Computed values

BaMgSi in Pnma, No. 62, neutral point defect Mg_Ba, vs. pure elements, 24 atoms/cell / optB88-vdW (remark: doubtful: it includes the strain energy of another functional's geometry) / defect formation energy: 1.33 eV
NaLaHf2O6 in Imm2, neutral F interstitial, 30-atom cell, from the pure elements / r2SCAN+D3(BJ) (remark: doubtful: it includes the strain energy of another functional's geometry) / defect formation energy: -0.91 eV
Ca2TiVO6 in C2/m, neutral Ca vacancy, 40-atom cell, from the pure elements / r2SCAN / defect formation energy: 5.62 eV
CdSeTe5Zn5 in P3m1, No. 156, neutral point defect Se_Te (site 3 of 5), vs. pure elements, 36 atoms/cell / r2SCAN / defect formation energy: -0.41 eV
CrV4 in R-3m, No. 166, neutral point defect v_V (14-fold site), supercell of 35 atoms, under vanadium-rich conditions / PBEsol / defect formation energy: 3.40 eV
Pt9Sn2Zn in P4/mmm, No. 123, neutral point defect Zn_Pt (site 3 of 4), vs. pure elements, 24 atoms/cell / PBEsol / defect formation energy: -0.01 eV
Br6Ga2Pb in R3, No. 146, neutral point defect Pb_Ga (site 1 of 2), vs. pure elements, 36 atoms/cell / MACE-MPA-0+D3(BJ) (machine-learned potential) / defect formation energy: 0.34 eV
Sc5In4Ga in P4/mmm, neutral Sc-on-Ga antisite, 40-atom cell, from the pure elements / PET-MAD-S 1.6 (machine-learned potential) / defect formation energy: 1.43 eV
Cu2RhTa in I-4m2, No. 119, neutral point defect V_Cu (site 2 of 2), vs. pure elements, 36 atoms/cell / r2SCAN+SOC (remark: doubtful: it includes the strain energy of another functional's geometry) / defect formation energy: 1.47 eV
Fe3Mo4 in Cmmm, No. 65, neutral point defect V_Mo (14-fold site), supercell of 42 atoms, under iron-rich conditions / PBEsol (remark: doubtful: the cells may be in different spin or electronic states, so their differences needn't come from the stated change) / defect formation energy: 2.83 eV
Cd2STe in Pmn2_1, No. 31, neutral point defect Cu_i, vs. pure elements, 32 atoms/cell / PBEsol / defect formation energy: 1.75 eV
Ca2HfP3Pt7 in I-4m2, No. 119, neutral point defect V_Pt (site 1 of 4), vs. pure elements, 26 atoms/cell / HSE06 (remark: doubtful: it includes the strain energy of another functional's geometry) / defect formation energy: 2.38 eV
GaAl5As6 in Pmm2, neutral H interstitial, 24-atom cell, from the pure elements / LDA (remark: doubtful: it includes the strain energy of another functional's geometry) / defect formation energy: 1.47 eV
Y2PTe in R-3m, neutral P vacancy, 28-atom cell, from the pure elements / PET-MAD-S 1.6 (machine-learned potential) / defect formation energy: 4.08 eV
hexagonal Laves phase Be2W, neutral point defect W_Be (site 2 of 2), supercell of 36 atoms, under beryllium-rich conditions / SOGGA (remark: doubtful: it includes the strain energy of another functional's geometry) / defect formation energy: 4.31 eV
Ca2Rh3Al in R-3m, neutral Rh-on-Al antisite, 24-atom cell, from the pure elements / r2SCAN+SOC / defect formation energy: 1.41 eV
Y6Ge2Se3S in P-1, neutral Y vacancy (next to 1 Ge, 2 S and 3 Se), 36-atom cell, from the pure elements / r2SCAN / defect formation energy: 2.20 eV
Fr2AsCl5 in I4mm, neutral Cl vacancy (site 2 of 2), 32-atom cell, from the pure elements / r2SCAN+rVV10 (remark: doubtful: it includes the strain energy of another functional's geometry) / defect formation energy: 2.80 eV
HfSnS2Te2 in P3m1, neutral Te-on-Sn antisite (next to 6 Te), 36-atom cell, from the pure elements / HSE06+D3(BJ) (remark: doubtful: it includes the strain energy of another functional's geometry) / defect formation energy: 0.77 eV
BFe2SiY in I4mm, No. 107, neutral point defect V_Fe, vs. pure elements, 25 atoms/cell / BEEF-vdW (remark: doubtful: it includes the strain energy of another functional's geometry) / defect formation energy: 2.10 eV
HNi2 in P-3m1, No. 164, neutral point defect V_H, supercell of 27 atoms, under nickel-rich conditions / SevenNet-0 (machine-learned potential) / defect formation energy: 0.19 eV
Heusler HfCu2Al in Fm-3m, neutral Al vacancy, 32-atom cell, from the pure elements / PBEsol / defect formation energy: 3.08 eV
Au6MgZr in C2/m, No. 12, neutral point defect V_Au (next to 8 Au, 2 Mg and 2 Zr), vs. pure elements, 32 atoms/cell / PBEsol / defect formation energy: 1.27 eV
MgCd2Zn4S7 in Cm, neutral S vacancy (site 1 of 7), 28-atom cell, from the pure elements / HSE06 / defect formation energy: 4.09 eV
AsCaMgPSr in Cmc2_1, No. 36, neutral point defect Sr_Ca, vs. pure elements, 60 atoms/cell / r2SCAN / defect formation energy: 0.21 eV
I6Mn2Pb in C2/m, No. 12, neutral point defect Pb_I (next to 1 Mn and 2 Pb), vs. pure elements, 36 atoms/cell / BEEF-vdW (remark: doubtful: it includes the strain energy of another functional's geometry) / defect formation energy: 2.80 eV
Cu3Ga3Se2Te4 in Cc, No. 9, neutral point defect V_Te (site 4 of 4), vs. pure elements, 24 atoms/cell / optB88-vdW (remark: doubtful: it includes the strain energy of another functional's geometry) / defect formation energy: 1.75 eV
Mg3Cd3Zn2O8 in Amm2, neutral Zn-on-Mg antisite (site 3 of 3), 32-atom cell, from the pure elements / r2SCAN / defect formation energy: 2.77 eV
Mg3Cd2HgTe6 in Cm, neutral Cd vacancy (site 1 of 2), 36-atom cell, from the pure elements / r2SCAN / defect formation energy: 3.13 eV
Ag2Al2Ba in P4/nmm, No. 129, neutral point defect Al_Ag (5-fold site), vs. pure elements, 30 atoms/cell / r2SCAN (remark: doubtful) / defect formation energy: -0.38 eV
PtS2Se8Sn4 in P3m1, No. 156, neutral point defect Sn_S (next to 3 Pt), vs. pure elements, 45 atoms/cell / rVV10 / defect formation energy: 0.19 eV
Ba3Hf2MnO9 in P-3m1, neutral H interstitial, 30-atom cell, from the pure elements / OFR2 (remark: doubtful: it includes the strain energy of another functional's geometry) / defect formation energy: 0.80 eV